Simulation summary

r2SCAN+rVV10, from the optical spectrum gives Li15Mg9Pd11AgSn12 (space group P3m1) a plasma energy of the free electrons of 5.88 eV.
r2SCAN meta-GGA gives Hf5TaC6 (space group C2/m) a product of λ and the phonons' mean square energy in r2SCAN of 838 meV² and a logarithmic mean energy of the phonons that couple of 35.3 meV.